MoCu3Te4 (P-43m) by PBEsol → near-Fermi-level density of states (DOS, window half-width ≈ 0.4 eV) 0.659 states/eV per atom
SrMnP (P4/nmm) by r2SCAN-L → near-Fermi-level density of states (DOS, window half-width ≈ 0.4 eV) 0.575 states/eV per atom, spin polarization ratio near the Fermi energy -24.92 %, largest atomic spin magnetic moment 1.939 μB
Ga$_3$InMg$_4$Sr$_2$ (P$\bar{4}$m2), neutral antisite magnesium on the gallium sublattice (MgGa) (5-fold site), 30-atom cell by r2SCAN → near-Fermi-level density of states (DOS, window half-width ≈ 0.4 eV) 0.491 states/eV per atom
Al$_2$Ni$_6$Y$_3$ (Im$\bar{3}$m), substitutional tin on the aluminum site (SnAl), 1 in 8 by PBEsol → near-Fermi-level density of states (DOS, window half-width ≈ 0.4 eV) 0.682 states/eV per atom
Ag$_2$La$_5$Zn (I4/mcm), neutral antisite lanthanum on the silver sublattice (LaAg), 32-atom cell by HSE06 → near-Fermi-level density of states (DOS, window half-width ≈ 0.4 eV) 0.871 states/eV per atom
Ag$_5$Se$_6$Sn (C2/m), neutral silver-site vacancy (VAg) (site 1 of 3), 36-atom cell by HSE06 → near-Fermi-level density of states (DOS, window half-width ≈ 0.4 eV) 0.330 states/eV per atom
Al$_2$GeLaPd (C2) by PBEsol (remark: doubtful: it relaxed to a cell whose proportions differ from the given one's by over 8%) → near-Fermi-level density of states (DOS, window half-width ≈ 0.4 eV) 0.266 states/eV per atom
Pt$_2$S$_2$Se$_4$Ta (Cm) by LDA → near-Fermi-level density of states (DOS, window half-width ≈ 0.4 eV) 0.382 states/eV per atom
MgAgAs-type ErPdSb by MGGAC → near-Fermi-level density of states (DOS, window half-width ≈ 0.4 eV) 1.342 states/eV per atom, spin polarization ratio near the Fermi energy -95.71 %, largest atomic spin magnetic moment 2.973 μB
In$_2$Pd$_2$RhSnY$_3$ (Cm), neutral antisite yttrium on the indium sublattice (YIn), 27-atom cell by PBEsol → near-Fermi-level density of states (DOS, window half-width ≈ 0.4 eV) 0.599 states/eV per atom
Ni$_4$PdSc (F$\bar{4}$3m) by HSE06 → near-Fermi-level density of states (DOS, window half-width ≈ 0.4 eV) 0.666 states/eV per atom
Pd3Al (P4/mbm) by LDA → near-Fermi-level density of states (DOS, window half-width ≈ 0.4 eV) 0.582 states/eV per atom